Calculated properties

According to r2SCAN ΔSCF, a Ga atom (neighbours O at 1.81, 1.89, 1.95 and 2.17 Å; H at 1.58 Å; nearest metal Zn at 2.88 Å; 1.58 Å from the defect) at interstitial H (charge -1; as H on metal; nearest metals Ga at 1.6 Å, Ga at 2.2 Å, In at 2.2 Å, Ga at 2.8 Å and Zn at 3.0 Å) in amorphous InGaZnO4 (cooled at 270 K/ps) (remark: not checked against measurements; a learned potential made the glass; usually not the lowest form at this charge; without the cell's charged background, about 0.2 eV higher per unit of positive charge) has a gallium 2p core-level binding energy minus its mean value in the film without defects of -0.33 eV. At the r2SCAN with HSE06 band edges level, the Zr_Si defect in quartz (SiO2) (No. 154) (each chemical potential set to the energy per atom of the pure element) (remark: not converged with the cell's size; not checked against measurements) shows a ΔHf (EF = E_VBM + Eg/2) of -0.58 eV and a thermodynamically stable charge state at EF = E_VBM + Eg/2 of 0.00 e. According to RPBE-D3//r2SCAN+rVV10, HNMe2 adsorbed on hydroxylated monoclinic HfO2(-111), with 2.3 terminal OH and 2.3 bridging OH per nm² (coverage 0.76 per nm², intact) (remark: not checked against measurements) has a ΔE_ads (negative means binding) of -1.34 eV. According to RPBE//rev-vdW-DF2, decomposition of surface-bound Ru(CH3NC(CH3)NCH2) to adsorbed Ru and adsorbed CH3NC(CH3)NCH2 on ruthenium (10-15) (remark: the barrier may be too low, as DFT didn't follow the whole path) has a forward activation barrier from the adsorbed reactant of 1.08 eV.